Compound	Space group	Case	Method	Remark	Result	expt.
Bi6O12Pb	P-1	-	r2SCAN	-	formation energy -1.15 eV/atom	-
Ga2HfMnNi4 (0001)	R-3m	-	r2SCAN	perhaps lowered by a distortion	surface energy 1.77 J/m2	-
N3OTi4	Pm-3m	-	r2SCAN	-	phonon-limited resistivity at 300 K along the best direction in r2SCAN, with any correction for spin-orbit coupling 27.25 μΩ cm	-
Al9F2NO14	P1	-	r2SCAN+rVV10	-	volume 9.3 Å³/atom	-
Ni2RhIr2	C2/m	-	r2SCAN	-	formation energy 0.01 eV/atom	-
α-rhombohedral boron	-	-	HSE06	-	theoretical band gap 2.05 eV	B (phase not stated): band gap 1.5 eV (approximate)
C2TiV	Pmmn	spin-orbit: if heavy	isotropic Eliashberg theory in r2SCAN	-	superconducting temperature by isotropic Eliashberg theory 12.3 K	-
AgO2Y	R-3m	-	r2SCANh	-	formation energy -2.50 eV/atom	-
NbO6TaZn	Pbcn	-	HSE06	-	formation energy -2.56 eV/atom	-
magnesium orthosilicate	P-3m1	-	r2SCAN	-	magnetic moment 0.00 μB/atom	-
CdHgS2	P-4m2	-	r2SCAN+rVV10	-	formation energy -0.49 eV/atom	-
C4W4Y (1 0 1)	I4/m	-	r2SCAN	-	work function 3.70 eV	-
Cs5SnP3	Pnma	-	DD-r2SCANH with spin-orbit coupling	-	theoretical band gap 2.01 eV	-
Au3CuSi2Te8Zn2	P-4	temperature: 300	r2SCAN	-	mean lattice thermal conductivity with one isotope of each element at 300 K by the Boltzmann equation in r2SCAN 0.35 W/(m K); share of the heat-carrying phonons' scattering that is by four-phonon collisions at 300 K by the Boltzmann equation in r2SCAN 23.7 %; free path beyond which half of the heat is carried at 300 K by the Boltzmann equation in r2SCAN 4.1 nm	-
O6UW	P1	-	r2SCAN+U	-	formation energy -2.73 eV/atom	-
SiTe4Tl2	Pnma	-	r2SCAN+rVV10	-	bulk modulus 24 GPa	-
BiMg3Sb5	I212121	temperature: 300	r2SCAN+rVV10	-	lattice thermal conductivity in its best direction at 300 K by the Boltzmann equation in r2SCAN 2.13 W/(m K); mean lattice thermal conductivity with one isotope of each element at 300 K by the Boltzmann equation in r2SCAN 1.91 W/(m K); share of the heat-carrying phonons' scattering that is by four-phonon collisions at 300 K by the Boltzmann equation in r2SCAN 11.6 %; free path beyond which half of the heat is carried at 300 K by the Boltzmann equation in r2SCAN 53.6 nm; lattice thermal conductivity along a at 300 K by the Boltzmann equation in r2SCAN 1.73 W/(m K); lattice thermal conductivity along b at 300 K by the Boltzmann equation in r2SCAN 1.84 W/(m K)	-
YTaRu4SnGe	P4/mmm	-	HSE06	-	theoretical least direct gap 0.51 eV	-
Al2GaKP4Sn (11-20)	P63mc	-	r2SCAN+rVV10	-	surface energy 1.03 J/m2	-
Ag2Ba3Li2NaPo2Te6	Cmm2	-	r2SCAN+rVV10	-	width of the clear window above the lowest plasmon 0.30 eV; width of the hyperbolic range of photon energy 1.70 eV; chroma C* 30; lightness L* 49; redness a* 30; yellowness b* -4	-
BiMgTl	P4/nmm	-	r2SCAN+rVV10	-	bulk modulus 31 GPa	-
Fe2Pd (0 1 0)	Immm	-	r2SCAN	-	work function 4.13 eV	-
Na2AgPS4	P21	-	r2SCAN	-	shear modulus 12 GPa; Young's modulus 32 GPa	-
Al2Cu2SeTe3	C2	-	r2SCAN+rVV10	-	bulk modulus 62 GPa	-